1. TiSi2 in Cmcm, P migration by the interstitial mechanism, at rest P takes a site of Si and pushes that atom out: r²SCAN+rVV10 on rescaled r²SCAN geometries (remark: not checked against measurements; the lowest interstitial has a host atom off its site, which may take a high barrier to reach; in the undisturbed crystal it would dissolve less, bind to vacancies more strongly and perhaps move faster; a lower path may have been missed; reaching this path from the most stable site may cost more) activation energy for migration along [001] neglecting zero-point energy 0.87 eV, energy barrier for [001] diffusion with zero-point vibrational energy from r2SCAN 0.86 eV